First-principles data

ZrO2 [Pca21], Ru on Zr's site; DD-RSH-CAM; q_min (lowest stable charge state): -4 e
gaseous ZrCl3I, name: trichloroiodozirconium; B2GP-PLYP-D3(BJ)//ωB97X-D3(BJ) (remark: not checked against measurements); ionization energy (adiabatic): 9.84 eV; adiabatic electron affinity (EA_a): 1.64 eV
bare (110) surface of rutile TiO₂, Cl atom (in Cl3Hf; bonded to Hf, and to Ti of the surface; one of 2 alike) of the adsorbed product of the step HfCl4 → HfCl3* + Cl*, surface concentration Γ = 0.87 nm⁻²; r2SCAN ΔSCF on r2SCAN+rVV10 geometries (remark: not checked against measurements; the product may have lower forms); Cl 2p3/2 binding energy shift relative to Cl bonded to Hf in gas-phase HfCl₄: -1.78 eV; Cl 2p3/2 CLS in the initial-state approximation, relative to Cl bonded to Hf in isolated HfCl₄ molecules: -0.28 eV; final-state contribution to the Cl 2p3/2 core-level shift relative to Cl bonded to Hf in gas-phase HfCl₄: -1.50 eV
gaseous BBr3(PMe3), name: tribromo(trimethylphosphine)boron; ωB97M-V//ωB97X-D3(BJ) (remark: not checked against measurements); vertical ionization energy: 9.33 eV; ionization energy (adiabatic): 8.84 eV; EA (adiabatic, anion made up of loosely associated fragments): 0.38 eV; anion VDE (anion is a weakly bound complex of fragments): 3.14 eV
substitution of H₂O in [MoCl(H₂O)₅]²⁺ by Cl⁻ to give [MoCl₂(H₂O)₄]⁺ in water; r2SCAN-D4/SMD//B3LYP-D4 with 12 explicit outer waters (remark: the same calculation in ωB97M-V/SMD missed its lab check; the method's mean absolute error on like measurements is 1.9 log units); log₁₀ K_bind (25 °C): 0.6
Si-substituted Pca2₁ HfO₂, 6.25% of cation sites, (001) film, -2% biaxial strain, one Hf₃₀Si₂O₆₄ SQS, lowest-barrier unconstrained switching path found, 32 f.u.; HSE06 on r2SCAN+rVV10 geometries (remark: the saddle is unconfirmed); calculated band gap E_g (at the transition state): 6.12 eV
rubidium interstitial in amorphous Si₃N₄, +1 charge state, Fermi level at the middle of the gap, averaged over supercells using the most stable site in each; PBEsol on r2SCAN geometries (remark: not checked against measurements; a learned potential made the glass; the guest binds to a flaw of the glass in some cells; the glass settled further in some cells); solution energy referenced to bulk Rb: -0.26 eV; solution energy relative to a free rubidium atom: -1.09 eV
reaction Nb(cyclo[CCHCHCHCH])(Cp)* → Nb(Cp)* + cyclo[CCHCHCHCH]* on Si-terminated NbSi2(10-12); rev-vdW-DF2 (remark: the barrier may be far too high, as the path may not begin at the reactant's lowest pose); d(Nb–C) at the transition state for the bond being cleaved: 3.01 Å; abs(ν_imag) at the TS, rigid slab: 154 cm⁻¹; net atomic Bader charges summed over the adsorbate in the transition state: -0.11 e; ZPVE correction to the forward barrier height: -0.06 eV
non-crystalline SiC hydrogenated to 42 at.% H (cell formula Si₄₀C₄₄H₆₀), reaction Si-Si + NH3 → Si-NH2 + H-Si of one molecule with one Si-Si bond, at one 2.33 Å bond picked as typical, with the attacked Si bonded to 1 H, 1 C and 2 Si, and the leaving Si to 3 C and 1 Si at angles of 99°, 103° and 114° to the bond, before the molecule comes; r2SCAN+rVV10 (remark: the glass is a bond-switching model); Bader charge on Si at the site of attack: 1.09 e; Bader charge on the leaving Si atom: 2.09 e
ZrN [Fm-3m], Co diffusion by exchange with a vacancy, substitutional on the Zr site, paired with V_Zr; r2SCAN (remark: this method missed its lab check); extrinsic diffusion activation energy (fixed vacancy concentration): 3.03 eV
ordered Hf₀.₅Zr₀.₅O₂ [Pc], La-on-Hf substitution, polar orthorhombic phase, Hf and Zr in alternate (001) planes, charge 0, spin 1/2, about C1 symmetry, nucleus: La with 8 O at 2.22 to 3.03 Å, part of the defect, 4.7 Å from the atom with the most spin; HSE06 (remark: a lower, rearranged state exists; the defect's images may have set the spin's place); Voronoi spin population of the atom: 0.010 electrons; l = 0 projected spin population in the atom's PAW sphere: 0.001 electrons; PAW-sphere p spin population of the atom: 0.007 electrons; N_f↑ − N_f↓ in the atom's PAW sphere: 0.002 electrons
reaction Ru(EtCp)(dmpd)* + O* → Ru(cyclo[C(CH2CH2)CHCHCHCH])(dmpd)* + OH* on Ru(10-11), dmpd: 2,4-dimethylpentadienyl; harmonic transition-state theory on r2SCAN+rVV10//rev-vdW-DF2 (remark: the same calculation in rev-vdW-DF2 missed its lab check on barriers); log10 of the forward rate constant in site⁻¹ s⁻¹ at 200 °C and unit coverages: -3.4; log10 of the forward rate constant in site⁻¹ s⁻¹ at 300 °C and unit coverages: -0.7; log10 of the forward rate constant in site⁻¹ s⁻¹ at 400 °C and unit coverages: 1.3; lg(k_rev/s⁻¹) at 300 °C, site-normalised, unit coverages: -28.1